Computed values

With r2SCAN+rVV10, we obtain for the etch step (*Si)2(*SiH)Si(NH2) + HCl(g) → (*Si)2SiCl(NH2) + *SiH2 (HCl breaking the Si-Si dimer bond) on Si(100)(2×1) with two H atoms per dimer (one on each Si) (1.18 nm² cell) a Si-Cl distance at the transition state (a bond that the reaction forms) of 3.18 Å, a Si-H distance at the transition state (a bond that the reaction forms) of 1.71 Å, a scissile Cl–H bond length in the transition structure of 1.82 Å, a TS bond distance of the Si–Si bond cleaved in the reaction of 2.91 Å and a lower limit on the imaginary-mode frequency νi at the saddle point of 681 cm⁻¹.